First-principles data

SrCa₂C₃S (P2₁) | BEEF-vdW, an upper bound | depth of the polar well 3.6 meV per atom | barrier to reversing the polarisation 3.6 meV per atom
WSBr4 (I4) | r2SCAN+rVV10 | depth of the polar well 120.3 meV per atom | barrier to reversing the polarisation 120.3 meV per atom
Bi₇Ni₂Fe₃O₁₈ (P3) | r2SCAN+U, an upper bound | depth of the polar well 33.6 meV per atom | barrier to reversing the polarisation 50.1 meV per atom
TlSbSe2 (P21/m) | r2SCAN+rVV10, an upper bound | depth of the polar well 0.0 meV per atom | barrier to reversing the polarisation 0.0 meV per atom
Rb2NaAlBi2 (Ibam) | r2SCAN+rVV10, an upper bound | depth of the polar well 0.0 meV per atom | barrier to reversing the polarisation 0.0 meV per atom
WSF₄ (I4mm) | r2SCAN+rVV10 | depth of the polar well 152.2 meV per atom | barrier to reversing the polarisation 152.2 meV per atom
ordered NaCd₀.₅Zn₀.₅F₃ (P2₁/c) | r2SCAN, an upper bound | depth of the polar well 0.0 meV per atom | barrier to reversing the polarisation 0.0 meV per atom
CaCl₂ (Pca2₁) | r2SCAN, an upper bound | depth of the polar well -10.2 meV per atom
Ba2Nb2O7 (Cmc21) | r2SCAN, an upper bound | depth of the polar well 3.0 meV per atom | barrier to reversing the polarisation 3.0 meV per atom
ferroelectric KH₂AsO₄ | r2SCAN+rVV10, an upper bound | depth of the polar well 10.0 meV per atom | barrier to reversing the polarisation 10.0 meV per atom
PbHg₂Br₃Cl₃ (R3) | r2SCAN+rVV10 | depth of the polar well 45.2 meV per atom | barrier to reversing the polarisation 45.2 meV per atom
TlCl3 (C2/m) | r2SCAN+rVV10, an upper bound | depth of the polar well 0.0 meV per atom | barrier to reversing the polarisation 0.0 meV per atom